First-principles data

## KRhIn (F$\bar{4}$3m, no. 216)
PBE results
average DOS within approximately ±0.2 eV of the Fermi level: 0.563 states/eV per atom
Fermi velocity averaged over the Fermi surface: 4.333 10⁵ m/s

## Ge$_3$Si$_3$N$_8$ (R3, no. 146)
revPBE+D3(BJ) results
electron effective mass: 0.36 m_0